Computed values

formula & functional & remark & distance to the nearest Ta atom (at the easiest hop's saddle) [Å] & height above the clean surface's outermost atom (at the easiest hop's saddle) [Å] & Bader charge (at the easiest hop's saddle) [e] & magnitude of its Hirshfeld spin moment (at the easiest hop's saddle) [μB] \\
\hline
a single Ag adatom on Ta(110) under 3% of biaxial tension & r2SCAN+rVV10 & the program warned about an electronic state & 2.71 & 2.21 & -0.41 & 0.00 \\